First-principles data

| Formula | Space group | Theory | Remark | Highest Γ-point phonon frequency [1/cm] |
|---|---|---|---|---|
| CuMoTi6 | Pmmm | DFT-PBEsol | without LO-TO splitting | 272 |